Computed values

clean Ta(110) surface, surface Ta atom (bonded to H and 10 Ta, and to S of the adsorbate; 0.1 Å above the adsorbate-free surface's top heavy atom) beside reacted EtSH (split into C2H5S (on Ta) and H (on Ta)), surface coverage 0.81 nm⁻² / r2SCAN+rVV10 (remark: other products may be lower) / Ta-H bond distance 2.00 Å / smallest bonded Ta–Ta distance 2.82 Å / upper end of the Ta–Ta bond-length range 3.32 Å / d(Ta–S_ads) 2.73 Å
bare, distorted (100) surface of cubic TaN, surface Ta atom (bonded to H and 4 N, and to Si of the adsorbate; 0.6 Å below the adsorbate-free surface's top heavy atom) beside reacted SiH3(NiPr2) (split into C6H16NSi (on N and Ta) and H (on Ta)), surface coverage 0.65 nm⁻² / r2SCAN+rVV10 (remark: the thin slab distorts; the surface is metastable, as it has a lower form; other products may be lower) / Ta-H bond distance 1.86 Å / smallest bonded Ta–N distance 2.22 Å / max. Ta-N bond distance 2.32 Å / d(Ta–Si_ads) 2.57 Å